strontium iodide (SrI₂) (No. 62)
functional: HSE06+D3
net magnetization: 0.00 μ_B/atom